Calculated properties

HSE06 (relaxed in HSE06) run on nitrogen incorporated in place of oxygen in a low-density amorphous InGaZnO₄ network (mass density 5.24 g/cm³), at an O site originally bonded to Zn at 1.99 Å, Zn at 2.00 Å, In at 2.05 Å, In at 2.16 Å (remark: a learned potential made the glass; not checked against measurements, and a related check on crystals missed; one site in one model) finished: (0/+) level's depth below the conduction band minimum = 0.87 eV, (-/0) level's depth below the conduction band minimum = 1.07 eV, (-/+) level relative to the valence band maximum = 1.52 eV, (0/+) level relative to the valence band maximum = 1.62 eV, (-/0) level relative to the valence band maximum = 1.41 eV